Simulation summary

Compound	System	Functional	Remark	Overall activation barrier including desorption (largest uphill energy difference from any state to a later one) [eV]
α-quartz SiO₂(101̄0) with a vicinal silanol density of 7.6 nm⁻²	etch step (*O)3Si(OH) + HF(g) + HF(g) → (*O)2SiF(OH) + *OH + HF(g) (HF breaking the Si-O back bond, with a second HF as the proton's relay), 1.31 nm² cell	rev-vdW-DF2//r2SCAN+rVV10	r2SCAN+rVV10 missed its lab check on barriers; a better way to the gas may need less	2.56